DFT results

r2SCAN+rVV10 with HSE06 band edges gives monolayer PdSe2 on Ir(100) (remark: the sheet didn't stay whole; this method failed a lab check: a barrier's change between two contacts, against spectra) an n-type Schottky barrier of 1.328 eV and a p-type Schottky barrier of 0.917 eV. r2SCAN with HSE06 band edges gives TaSi on amorphous alumina (remark: a learned potential made the glass; doubtful) a p-type Schottky barrier of 4.282 eV.